Computed values

## SrGe₂B₂O₈ in Pnma
r²SCAN results
Ge 4s orbital occupancy per atom: 0.5
band center ε_4s − E_VBM of occupied Ge states: -7.92 eV
Ge 4p orbital occupancy per atom: 1.0
band center ε_4p − E_VBM of occupied Ge states: -4.55 eV
B 2p orbital occupancy per atom: 1.0
band center ε_2p − E_VBM of occupied B states: -5.18 eV

## MnFeRu₄Ga₂ in P4/mmm
r²SCAN results
Ga 4s orbital occupancy per atom: 1.1
gallium 4s band centre (filled states only, Fermi level at zero): -7.37 eV
Ga 4p orbital occupancy per atom: 2.3
gallium 4p band centre (filled states only, Fermi level at zero): -3.76 eV

## Fe₂Al in C2/m
r²SCAN results
Fe 3d orbital occupancy per atom: 6.8
iron 3d band centre (filled states only, Fermi level at zero): -2.70 eV
Al 3p orbital occupancy per atom: 2.6
aluminum 3p band centre (filled states only, Fermi level at zero): -4.07 eV

## Co₅Si₂B in I4/mcm
r²SCAN results
Co 3d orbital occupancy per atom: 7.9
cobalt 3d band centre (filled states only, Fermi level at zero): -2.72 eV
Si 3p orbital occupancy per atom: 3.0
silicon 3p band centre (filled states only, Fermi level at zero): -5.11 eV
B 2p orbital occupancy per atom: 2.7
boron 2p band centre (filled states only, Fermi level at zero): -5.31 eV

## CuSc₂(P₂O₇)₂ in P2₁/c
r2SCAN+U results
Cu 3d orbital occupancy per atom: 9.2
band center ε_3d − E_VBM of occupied Cu states: -3.36 eV
Sc 3d orbital occupancy per atom: 1.1
band center ε_3d − E_VBM of occupied Sc states: -3.53 eV
P 3p orbital occupancy per atom: 1.1
band center ε_3p − E_VBM of occupied P states: -5.30 eV

## HfZrNiSi₂ in C2/m
r²SCAN results
Hf 5d orbital occupancy per atom: 3.2
hafnium 5d band centre (filled states only, Fermi level at zero): -2.87 eV
Zr 4d orbital occupancy per atom: 3.2
zirconium 4d band centre (filled states only, Fermi level at zero): -2.13 eV
Ni 3d orbital occupancy per atom: 8.9
nickel 3d band centre (filled states only, Fermi level at zero): -2.58 eV

## Sr₂PbSnSe₄ in P2/m
r2SCAN+rVV10 results
Se 4p orbital occupancy per atom: 5.0
band center ε_4p − E_VBM of occupied Se states: -2.17 eV

## orthorhombic Tl-2201 in Cmce
r2SCAN+U results
Tl 6s orbital occupancy per atom: 1.0
band center ε_6s − E_VBM of occupied Tl states: -6.81 eV
Tl 6p orbital occupancy per atom: 0.7
band center ε_6p − E_VBM of occupied Tl states: -4.34 eV
Ba 5p orbital occupancy per atom: 5.9
band center ε_5p − E_VBM of occupied Ba states: -11.50 eV

## Pt(HF₂)F₄ in C2/m
r2SCAN+rVV10 results
Pt 5d orbital occupancy per atom: 7.0
band center ε_5d − E_VBM of occupied Pt states: -4.38 eV
H 1s orbital occupancy per atom: 0.3
band center ε_1s − E_VBM of occupied H states: -8.35 eV
F 2p orbital occupancy per atom: 5.4
band center ε_2p − E_VBM of occupied F states: -3.40 eV

## C₆H₈GdNO₉S in P1̄
r2SCAN+rVV10 results
Gd 4f orbital occupancy per atom: 7.0
band center ε_4f − E_VBM of occupied Gd states: -2.71 eV
C 2p orbital occupancy per atom: 2.5
band center ε_2p − E_VBM of occupied C states: -5.14 eV
O 2p orbital occupancy per atom: 4.8
band center ε_2p − E_VBM of occupied O states: -3.33 eV

## BaC₂O₄ (barium oxalate) in P1̄
r²SCAN results
Ba 5p orbital occupancy per atom: 6.0
band center ε_5p − E_VBM of occupied Ba states: -10.50 eV
C 2p orbital occupancy per atom: 1.9
band center ε_2p − E_VBM of occupied C states: -6.25 eV
O 2p orbital occupancy per atom: 4.8
band center ε_2p − E_VBM of occupied O states: -3.10 eV

## NaBaLaH₆ in P3
r²SCAN results
Ba 5p orbital occupancy per atom: 6.0
band center ε_5p − E_VBM of occupied Ba states: -11.31 eV
La 5d orbital occupancy per atom: 2.0
band center ε_5d − E_VBM of occupied La states: -1.17 eV
La 4f orbital occupancy per atom: 0.1
band center ε_4f − E_VBM of occupied La states: -0.85 eV

## Ca(NH₃)₂Br₂ in C2/m
r2SCAN+rVV10 results
N 2p orbital occupancy per atom: 4.4
band center ε_2p − E_VBM of occupied N states: -4.15 eV
H 1s orbital occupancy per atom: 0.5
band center ε_1s − E_VBM of occupied H states: -5.75 eV
Br 4p orbital occupancy per atom: 5.7
band center ε_4p − E_VBM of occupied Br states: -0.80 eV

## KCaBr₃ (potassium calcium bromide) in Pnma
r2SCAN+rVV10 results
K 3p orbital occupancy per atom: 6.0
band center ε_3p − E_VBM of occupied K states: -11.54 eV
Br 4p orbital occupancy per atom: 5.8
band center ε_4p − E_VBM of occupied Br states: -0.89 eV

## ScPd4Sn in C2/m
r²SCAN results
Sc 3d orbital occupancy per atom: 1.7
scandium 3d band centre (filled states only, Fermi level at zero): -2.77 eV
Pd 4d orbital occupancy per atom: 9.4
palladium 4d band centre (filled states only, Fermi level at zero): -2.97 eV
Sn 5s orbital occupancy per atom: 1.3
tin 5s band centre (filled states only, Fermi level at zero): -8.28 eV

## Cs2VI2Br4 in I4/mmm
r2SCAN+U+rVV10 results
Cs 5p orbital occupancy per atom: 6.0
band center ε_5p − E_VBM of occupied Cs states: -7.17 eV
V 3d orbital occupancy per atom: 3.4
band center ε_3d − E_VBM of occupied V states: -2.62 eV
I 5p orbital occupancy per atom: 5.4
band center ε_5p − E_VBM of occupied I states: -1.21 eV

## Ba4BiSbO8 in Cmmm
r²SCAN results
Sb 5s orbital occupancy per atom: 0.7
band center ε_5s − E_VBM of occupied Sb states: -8.89 eV
Sb 5p orbital occupancy per atom: 1.0
band center ε_5p − E_VBM of occupied Sb states: -5.53 eV
O 2p orbital occupancy per atom: 5.2
band center ε_2p − E_VBM of occupied O states: -2.97 eV

## YScCuGa in F4̄3m
r²SCAN results
Ga 4s orbital occupancy per atom: 1.2
gallium 4s band centre (filled states only, Fermi level at zero): -6.53 eV
Ga 4p orbital occupancy per atom: 2.8
gallium 4p band centre (filled states only, Fermi level at zero): -2.02 eV

## LaCoF₅ in C2/c
r2SCAN+U results
La 5d orbital occupancy per atom: 0.9
band center ε_5d − E_VBM of occupied La states: -4.35 eV
La 4f orbital occupancy per atom: 0.2
band center ε_4f − E_VBM of occupied La states: -3.63 eV
Co 3d orbital occupancy per atom: 7.1
band center ε_3d − E_VBM of occupied Co states: -2.11 eV

## Rb₃YAc₂Se₆ in C2/m
r2SCAN+rVV10 results
Rb 4p orbital occupancy per atom: 6.0
band center ε_4p − E_VBM of occupied Rb states: -10.10 eV
Y 4d orbital occupancy per atom: 1.7
Ac 6d orbital occupancy per atom: 1.8
Ac 5f orbital occupancy per atom: 0.5
band center ε_5f − E_VBM of occupied Ac states: -1.98 eV

## Sr₂AgGe in Fm3̄m
r²SCAN results
Ag 4d orbital occupancy per atom: 9.9
silver 4d band centre (filled states only, Fermi level at zero): -4.59 eV
Ge 4s orbital occupancy per atom: 1.7
germanium 4s band centre (filled states only, Fermi level at zero): -7.49 eV
Ge 4p orbital occupancy per atom: 4.0
germanium 4p band centre (filled states only, Fermi level at zero): -0.99 eV

## K₃SbSe₃ in P2₁3
r2SCAN+rVV10 results
K 3p orbital occupancy per atom: 6.0
band center ε_3p − E_VBM of occupied K states: -13.12 eV
Sb 5s orbital occupancy per atom: 1.7
band center ε_5s − E_VBM of occupied Sb states: -8.26 eV
Sb 5p orbital occupancy per atom: 2.7
Se 4p orbital occupancy per atom: 5.0

## Ba₂In₃Bi₅ in Ibam
r2SCAN+rVV10 results
Ba 5p orbital occupancy per atom: 6.0
barium 5p band centre (filled states only, Fermi level at zero): -14.57 eV
In 5s orbital occupancy per atom: 1.3
indium 5s band centre (filled states only, Fermi level at zero): -5.57 eV
In 5p orbital occupancy per atom: 2.0
Bi 6s orbital occupancy per atom: 1.8

## Ti5Os2 in R-3m
r²SCAN results
Ti 3d orbital occupancy per atom: 2.9
titanium 3d band centre (filled states only, Fermi level at zero): -1.78 eV
Os 5d orbital occupancy per atom: 7.1
osmium 5d band centre (filled states only, Fermi level at zero): -2.83 eV

## C2HN3 in Cmc21
r²SCAN results
C 2p orbital occupancy per atom: 1.8
band center ε_2p − E_VBM of occupied C states: -8.08 eV
H 1s orbital occupancy per atom: 0.5
band center ε_1s − E_VBM of occupied H states: -7.24 eV
N 2p orbital occupancy per atom: 3.6
band center ε_2p − E_VBM of occupied N states: -4.68 eV

## RbTlCu₂I₄ in I222
r2SCAN+rVV10 results
Rb 4p orbital occupancy per atom: 6.0
band center ε_4p − E_VBM of occupied Rb states: -10.56 eV
Tl 6s orbital occupancy per atom: 2.0
band center ε_6s − E_VBM of occupied Tl states: -4.62 eV
Tl 6p orbital occupancy per atom: 1.0
Cu 3d orbital occupancy per atom: 9.8

## AgFe2I6Cl2 in P-3
r2SCAN+U+rVV10 results
Cl 3p orbital occupancy per atom: 5.5
chlorine 3p band centre (filled states only, Fermi level at zero): -2.33 eV

## CaIrCu in Imma
r²SCAN results
Ir 5d orbital occupancy per atom: 8.4
iridium 5d band centre (filled states only, Fermi level at zero): -2.74 eV
Cu 3d orbital occupancy per atom: 9.8
copper 3d band centre (filled states only, Fermi level at zero): -3.18 eV

## SmBr₃ (samarium(III) bromide) in Cmcm
r2SCAN+rVV10 results
Sm 5d orbital occupancy per atom: 1.7
Br 4p orbital occupancy per atom: 5.3
band center ε_4p − E_VBM of occupied Br states: -1.91 eV

## Au4Ga2Sn in Cmmm
r²SCAN results
Au 5d orbital occupancy per atom: 9.6
gold 5d band centre (filled states only, Fermi level at zero): -4.83 eV
Ga 4s orbital occupancy per atom: 1.4
gallium 4s band centre (filled states only, Fermi level at zero): -6.49 eV
Ga 4p orbital occupancy per atom: 2.1
gallium 4p band centre (filled states only, Fermi level at zero): -4.22 eV

## Cs2CaPuBr6 in Fm-3m
r2SCAN+U results
Br 4p orbital occupancy per atom: 5.6
band center ε_4p − E_VBM of occupied Br states: -5.08 eV

## Y₂NiAuC in P4/mmm
r²SCAN results
Y 4d orbital occupancy per atom: 2.1
yttrium 4d band centre (filled states only, Fermi level at zero): -2.86 eV
Ni 3d orbital occupancy per atom: 8.7
nickel 3d band centre (filled states only, Fermi level at zero): -2.54 eV
Au 5d orbital occupancy per atom: 9.6
gold 5d band centre (filled states only, Fermi level at zero): -5.16 eV